DFT results

DD-RSH-CAM predicts that Li_Zr in t-zirconium(IV) oxide has a (+3/+2) triple donor level above the valence band of 1.56 eV, a (+3/+2) triple donor level below the conduction band of 5.08 eV, a (0/−1) acceptor level above the valence band of 2.23 eV and a (0/−1) acceptor level below the conduction band of 4.41 eV.
DFT (r2SCAN) predicts that sphalerite-structure GaN:(Ca,Ge) with 4.17 at.% Ca and 4.17 at.% Ge relative to all cations (fully relaxed, single Ga44Ca2Ge2N48 SQS) (remark: the same calculation in HSE06 missed its lab check) has a calculated band gap (counting any defect levels) of 1.6 eV.
optB88-vdW//rev-vdW-DF2 predicts that the dissociation of adsorbed SiHCH3 into adsorbed CH3 and SiH on the Si-terminated Mo5Si3(110) surface (remark: the same calculation in rev-vdW-DF2 missed its lab check) has an E_TS − E_IS, with the adsorbed reactant as initial state of 1.58 eV.
r2SCAN+rVV10 predicts that one adsorbed Mn atom on the bare (100) surface of TaC (remark: this method missed its lab check on barriers) has an adatom migration barrier for hopping in the most favorable direction of 0.183 eV.
DD-r2SCAN gives Zn_Hf in hafnon (hafnium(IV) silicate) (total spin moment of 2 μB in the +2 charge state and 1 μB in the +1 charge state) (remark: the same atoms are lower as another defect; such values missed their lab check) a vertical PL energy, conduction band electron captured by the defect at q = +2 of 6.17 eV and a vertical valence-band-to-defect transition energy, initial charge +2 of 2.41 eV.
DFT (r2SCAN) predicts that an O atom (neighbours Ga at 1.85 Å (which has 4 O), Zn at 1.92 Å (5 O), In at 2.17 Å (6 O)) in amorphous indium gallium zinc oxide with an atomic ratio of In:Ga:Zn = 4:1:1 (pristine, quenched model 6) (remark: not checked against measurements; a learned potential made the glass) has an initial-state O 1s binding energy relative to the average for oxygen in the defect-free film of 0.25 eV.
r2SCAN+rVV10 predicts that a C atom (in a molecule with no bond to the surface; bonded to H and 2 C; one of 5 alike) of intact adsorbed PhSH on Ru(0001) surface with a monolayer of hydrogen adsorbed at fcc hollow sites (0.99 nm⁻² coverage) has a C–H bond length of 1.08 Å, a length of the C–C bond of 1.39 Å and a z coordinate relative to the highest non-hydrogen atom of the slab without adsorbate of 3.7 Å.
DFT (r2SCAN) predicts that an O atom (bonded to 3 Ga; 2.99 Å from the defect) (the lower in coupling of 2 such) at an O vacancy holding one H (charge +1; as H on metal; the missing O was bonded to 1 In and 2 Ga; nearest metals Ga at 2.0 Å, In at 2.1 Å, Ga at 3.0 Å, Ga at 3.1 Å and Ga at 3.6 Å) in non-crystalline In-Ga oxide of metal composition In:Ga = 1:5 (remark: such values missed their lab check; a learned potential made the glass) has a ¹⁷O quadrupole coupling C_Q (eQV_zz/h) of 5.04 MHz and a quadrupolar asymmetry parameter η_Q of 0.24.
DFT (r2SCAN) gives an O atom (bonded to 2 Ga and 1 Zn at 1.82 to 2.00 Å) in non-crystalline Ga-Zn oxide of metal composition Ga:Zn = 5:1 (pristine, quenched model 7) (remark: such values missed their lab check; a learned potential made the glass) a ¹⁷O quadrupole coupling C_Q (eQV_zz/h) of 5.74 MHz and a quadrupolar asymmetry parameter η_Q of 0.26.
DFT-PBEsol gives an isolated W adatom on Pt(111) under 3% biaxial tensile strain an energy of the hcp hollow relative to the fcc hollow of 0.123 eV.
PBE0-D3(BJ) on r2SCAN+rVV10 geometries predicts that the reaction Si-C + CH3OH → Si-OCH3 + H-C of one molecule with one Si-C bond in amorphous SiOCN with 11 at.% H (Si40O40N18C10H14 model) (one 1.98 Å Si–C bond selected for low transition-state and low product energies, attacked Si with 2 O, 1 N and 1 C neighbours, leaving C with 2 H and 2 Si neighbours at 97°, 109° and 140° to the bond) (remark: the same calculation in r2SCAN+rVV10 missed its lab check on reaction energies; the glass is a bond-switching model) has an E(product) − E(empty glass) − E(free molecule) of -3.30 eV.
HSE06-D3(BJ)//r2SCAN+rVV10 predicts that the ligand transfer F* + Si(CH3)3(NMe2) → NMe2* + SiF(CH3)3, which hands NMe2 to a top Al atom (originally bonded to 4 F and 2 O) on a-AlOF (lateral cell area of 1.39 nm²) (remark: r2SCAN+rVV10 missed its lab check on barriers; a lower path may exist; one site of one small amorphous model; the starting site has a lower form) has a forward activation barrier starting from the adsorbed reactant of 1.80 eV, a transition-state energy vs. reactants at infinite separation of 0.97 eV, a reverse barrier from the adsorbed products of 2.56 eV and an overall barrier height with desorption, max(E_j − E_i) for state j after state i of 1.80 eV.